{"compound": "(11-20) LiNbS₃ surface", "space_group": "R3c", "system": "9.5 Å film", "method": "LDA", "EA [eV]": 5.4}
{"compound": "TaNbP2O10", "space_group": "P4mm", "system": "neutral Ta-on-P antisite, 28-atom cell, from the pure elements", "method": "PBEsol", "remark": "doubtful: it includes the strain energy of another functional's geometry", "ΔE_f [eV]": -0.7}
{"compound": "Hf₃Ru₃BiAs₂", "space_group": "P3", "system": "neutral hafnium vacancy, 27-atom cell, from the pure elements", "method": "PET-OMat-S (machine-learned potential)", "remark": "doubtful", "ΔE_f [eV]": 0.5}
{"compound": "CrNbO4", "space_group": "I-4m2", "method": "PBEsol", "magnetic moment per atom [μB per atom]": 0.5}